[DFT-PBE] Ga5InP6 (No. 8), -1.5% biaxial strain in the (001) plane: calculated band gap = 1.2 eV